First-principles data

According to r2SCAN, LiAl₇Si₂N₁₀ (P2₁, no. 4) has a splitting between the lowest and next conduction bands at the conduction band minimum of 0.99 eV, a DOS effective mass m_d* for holes of 5.98 mₑ and a minimum energy separation to the next conduction band for states near the CBM of 0.87 eV.